DFT results

Within r²SCAN, Ta₂Ru₃Co₃ [#115] is found to have a density of states within about 0.4 eV of the Fermi level of 1.018 states/eV per atom.
Ga₂NP (1 1 0) [#26] (9.1 Å film) was studied in PBEsol, where its surface energy equals 0.75 J/m².
A neutral Sr vacancy (site 2 of 2) in SrCu [Pnma] (32-atom cell) was studied in r²SCAN, where its mean outward shift of the defect site's first shell of neighbours equals 0.076 Å and its largest shift of a host atom equals 0.225 Å.
A neutral zinc vacancy (V_{Zn}) (site 3 of 7) in CdZn₇O₈ [#156] (48-atom cell, from the pure elements) was studied in r²SCAN+D4, where its formation energy equals 6.44 eV.